Computed values

Q: What does r2SCAN hyperfine tensors in a cluster-correlation expansion give for the singly negative NV centre in zinc-blende SiC with back-site tin and a nuclear spin bath of 1.9% ¹³C and 2.7% ²⁹Si?
A: The Ramsey time T2* is 0.608 µs and the Hahn-echo time T2 is 1.57 ms.

Task: estimate the r2SCAN hyperfine tensors in a cluster-correlation expansion result for the NV⁻ center in diamond with three Si atoms at side sites under (+0.8, +0.8, 0)% strain and with isotopic abundances of 0.7% ¹³C and 10% ²⁹Si.
Answer: Ramsey time T2* 2.30 µs and Hahn-echo time T2 1.42 ms